formula; space group; case; theory; remark; result; measured
Al5 Ga1 Mn4(100) surface; C2/m, No. 12; 17.7 Å film; PBEsol+DMFT; -; "largest long-lived d-shell local moment in the paramagnetic state 3.571 μB; largest instantaneous d-shell moment m_inst 3.695 μB"; -
Au3 In4 Sn2; I-4m2, No. 119; -; HSEsol; -; theoretical band gap 0.00 eV; -
As1 In2 P1(11-20) surface; P-6m2, No. 187; 7.7 Å film; DFT (r2SCAN); -; "mean NN distance 2.700 Å; height difference between the highest and lowest nuclei in the film 7.206 Å; shortest interatomic distance 2.673 Å"; -
Al1 B1 Nb4(101) surface; P4/mcc, No. 124; 7.7 Å film; vdW-DF2; -; theoretical band gap 0.00 eV; -
Ge2 Mo1 Si4 Ta2; C2, No. 5; neutral V_Si center (next to 2 Ge, 3 Mo, 3 Si and 2 Ta), 27-atom cell; hybrid DFT (HSE06); -; N(E) within ~0.4 eV of EF 0.256 states/eV per atom; -
Co1 Ru3 Ta1 Ti3; P4mm, No. 99; neutral V_Ru center (next to 1 Co, 5 Ru, 4 Ta and 4 Ti), 32-atom cell; DFT-PBEsol; doubtful; "N(E) within ~0.4 eV of EF 0.631 states/eV per atom; spin polarisation near the Fermi level 0.54 %; net spin magnetisation per cell 0.801 μB; maximum site-projected spin moment 1.033 μB"; -
Hf2 S6 Sn1; P-31m, No. 162; two-dimensional structure, 2 layers; rVV10; -; electron effective mass 0.40 m_e; -
Sr2CaInN; P4/mmm; Hf substituting for Sr, 1 in 12; DFT (r2SCAN); -; ΔE_sub -1.23 eV; -
plumbous oxide (PbO); Pnma, No. 62; -; r²SCAN+rVV10; -; "unit-cell parameter a 12.06 Å; b 3.498 Å; cell length c 3.547 Å; mass density 9.907 g/cm³; mean NN distance 2.225 Å; average spacing between neighboring layers 6.032 Å"; PbO (phase not stated): density 9.21 g/cm³
Bi2 Li3 Nd1(11-20) surface; P-3m1, No. 164; 4.7 Å film; DFT-PBEsol; -; "N(E) within ~0.2 eV of EF 1.047 states/eV per atom; spin polarisation near the Fermi level 82.93 %"; -
Mg1 Ni1 O3; Pnma, No. 62; -; DFT-PBEsol; -; compression modulus 195 GPa; -
Pd1 Zn3(100) surface; I4/mmm, No. 139; 5.7 Å film; DFT-PBEsol; -; work function φ 4.42 eV; -
cubic dizirconium carbide(001) surface; -; 4.7 Å film; hybrid DFT (HSE06); doubtful: the gap is so narrow that the bands may be crossed or inverted; theoretical Eg^dir 0.208 eV; -
dialuminum triselenide (Al2Se3); P3m1, No. 156; -; HSE06+D3(BJ); doubtful: it includes the strain energy of another functional's geometry; formation energy from the elements -0.96 eV per atom; Al2Se3 (phase not stated): formation enthalpy -135 kcal/mol (298 K)
Al1 C2 Fe2 Ga1 La4; I4/mmm, No. 139; -; hybrid DFT (HSE06); -; "N(E) within ~0.4 eV of EF 0.556 states/eV per atom; spin polarisation near the Fermi level 15.25 %; maximum site-projected spin moment 2.858 μB"; -
HfTi2Cr2N5; R3m; Sn substituting for Ti (site 1 of 2), 1 in 8; DFT-PBEsol; -; "unit-cell parameter a 3.042 Å; cell length c 35.85 Å; average distance from the dopant site to its 6 nearest neighbors 2.161 Å; atomic volume change ΔΩ/Ω0 1.594 %"; -
Ir1 Zn8; -; slab cut parallel to the (100) plane, about 8 Å thick ({110} on the underlying cubic axes); optPBE-vdW; -; work function φ 4.08 eV; -
Ge1 Mn2(10-10) surface; P63/mmc, No. 194; 14.2 Å film; DFT (r2SCAN); -; net magnetization 2.07 μB per atom; -
Ga1 In6 Se3 Te4; Cm, No. 8; neutral V_In center (site 5 of 6), 42-atom cell, from the pure elements; DFT (r2SCAN); -; defect formation energy 0.21 eV; -
BaSrBi4O8; Cm; -; r²SCAN+D3(BJ); -; cell volume per atom 18.5 A^3/atom; -
Ge2 Sn1(100) surface; I-4m2, No. 119; 6.3 Å film, hydrogen-capped; DFT-PBEsol; -; VBM depth below vacuum 4.50 eV; -
Al2 As2 In3 Sb3; R3m, No. 160; -; DFT (r2SCAN); -; "unit-cell parameter a 4.386 Å; cell length c 54.18 Å"; -
BaIrGe; P4/nmm; (100) surface, 6.3 Å film; hybrid DFT (HSE06); -; theoretical band gap 0.00 eV; -
Ba2 Ca1 Mo1 O6(010) surface; C2/m, No. 12; 11.7 Å film; HSE12s+SOC; -; VBM depth below vacuum 6.16 eV; -